Calculated properties

Compound, Symmetry, Theory, Result
GeAsTe3, "P2_1/m, no. 11", r2SCAN+rVV10, calculated energy gap 0.00 eV
Sr2Ir3PtSi4, "P-4m2, no. 115", r2SCAN meta-GGA, DOS at EF with SOC 0.41 per eV per atom
BaPd2In2, "P4/nmm, no. 129", r2SCAN meta-GGA, "unscreened intraband plasma energy 4.43 eV; minimum principal-axis bare plasma energy ħω_p,min 3.06 eV; position of the lowest plasmon resonance 10.09 eV; plasmonic quality factor −ε1/ε2 at 633 nm 0.96; solar absorptance αs (opaque) 33 %; T_vis of a 10 nm film 43 %"
calcium tetrafluoroborate, "C2/c, no. 15", r2SCAN meta-GGA, B–F nearest-neighbor distance 1.40 Å; Ca–F nearest-neighbor distance 2.31 Å